Computed values

* reaction 2 Al(CH3CH(CH2)CH3)3(g) + Ni(Me-amd)2(g) → Ni(s) + 2 Al(CH3CH(CH2)CH3)2(Me-amd)(g) + 2 CH3C(CH2)CH3(g) + H2(g), Me-amd: N,N'-dimethylacetamidinate: ωB97M(2) with measured sublimation enthalpies (remark: the same calculation in ωB97M-V missed its lab check) reaction enthalpy at 298 K -2.06 eV
* the gas-phase ion-pair formation e⁻ + Nb(OH)3 → Nb(OH)2⁺ + OH⁻ + e⁻: B2GP-PLYP-D3(BJ)//ωB97X-D3(BJ) (remark: not checked against measurements; a ground state's spin is unsure) thermochemical threshold energy at 0 K 9.84 eV
* interface between fcc Cu(111) and CsCl-type RuAl(110), ordered bottom → top, 18:8 lateral supercell, strained ≤1.3%, close-packed directions in parallel: r2SCAN (remark: an idealized interface) interlayer spacing (between the lower Cu and the upper RuAl) 2.22 Å, shortest Cu-Al distance (between the lower Cu and the upper RuAl) 2.45 Å, shortest Cu-Ru distance (between the lower Cu and the upper RuAl) 2.45 Å
* Si dangling bond (backed by two N and one O) near the interface of SiO2 on Si3N4, d$_{int}$ = 0.7 Å (in a-Si$_{3}$N$_{4}$, from interface #2): r2SCAN (remark: one site in one model; its depth differs with its charge; the same calculation in HSE06 missed its lab check) transition level above valence band of amorphous Si3N4 (+1/0) 1.23 eV